DFT results

Compound & Symmetry & System & Method & Result \\
\hline
ZrGa4 & Cmmm & - & DFT-r2SCAN & heat of formation -0.32 eV atom⁻¹ \\
CuMnS2 & Pna2_1 & (120) slab & DFT-r2SCAN & work function 5.79 eV \\
ordered In0.75Al0.25P & P-43m & - & DFT-r2SCAN & modulus of elasticity in shear 38 GPa; Young's modulus 97 GPa \\
CuMgBeAlS4 & Pc & - & r²SCAN, averaged at 300 K, over all directions & average hole effective mass 4.75 m0 \\